Calculated properties

compound; space group; system; method; result
Ga3AlSb4; I-42m; (001) surface plane; DFT (r2SCAN); surface energy per unit area 0.74 J m⁻²
Ac5Ir2O12; C2/m; (001) surface, slab: large; RPBE; E_ads(O) from RPBE 1.80 eV